Computed values

Q: What does one-shot HSE06 on r²SCAN+rVV10 orbitals and geometries give for a free-standing (010) film of 6 cation layers cut from brookite (Pbca) TiO2 (indexed on a 9.2 × 5.4 × 5.1 Å cell, with 2 HF taken up on each face per 47 Å² cell) (remark: not checked against measurements; these methods wrongly put other TiO2 phases below rutile)?
A: The energy relative to the bulk rutile (P42/mnm) phase and free HF at 0 K is -52.5 meV per cation and the energy of the crystal that it was cut from relative to the bulk rutile (P42/mnm) phase is -42.7 meV per cation.